Calculated properties

According to r²SCAN ΔSCF on r²SCAN+rVV10 geometries, a surface Cu atom (bonded to 9 Cu, and to Si of the adsorbate; level with the adsorbate-free surface's top heavy atom; one of 2 alike) beside intact adsorbed SiH3 on bare Cu(111) (coverage 1.14 per nm²) (remark: its lab check passed, but had no case like this) has a Cu 2p3/2 binding energy (referenced to the Fermi level, calibrated to one measured line) of 932.84 eV, a ΔEB(Cu 2p3/2) relative to the substrate line of 0.03 eV, a Cu 2p3/2 initial-state shift vs. the substrate line of 0.03 eV and a final-state (screening) contribution to the Cu 2p3/2 binding energy shift from the substrate line of 0.00 eV. At the a collision-limit estimate on ωB97M-V//PBE0-D3(BJ) level, the gas-phase reaction TeF2 → TeF + F (remark: not checked against measurements; spin-orbit coupling is treated only roughly) shows a log₁₀ of the upper-bound high-pressure-limit rate coefficient in s⁻¹ at 200 °C of -23.1, a log₁₀ of the upper-bound high-pressure-limit rate coefficient in s⁻¹ at 300 °C of -16.2 and a log₁₀ of the upper-bound high-pressure-limit rate coefficient in s⁻¹ at 400 °C of -11.4.